Calculated properties

| Compound | Symmetry | System | Theory | Calculated smallest direct gap [eV] |
|---|---|---|---|---|
| monoclinic PbPdSe2O6 | C2/c | - | r²SCAN | 2.103 |
| Si7Ge2Sn5 | R3m | at 2 GPa | HSE06 | 0.477 |
| monoclinic Cd2Hg2Zn4SeS7 | Pm | shear strain of +3% between the [010] and [001] directions | M06-SX | 1.840 |
| hexagonal BaGeTeO6 | P-6c2 | - | MN12-SX | 5.295 |